Calculated properties

Q: What does rev-vdW-DF2 give for solid Y(iPr-guan)3 (molecular crystal, space group P-1, 2 formula units per primitive cell)?
A: The average Y–N bond length is 2.382 Å, the shortest intermolecular H···H distance is 2.18 Å, the shortest intermolecular C···H distance is 2.77 Å and the shortest intermolecular C···C distance is 3.50 Å.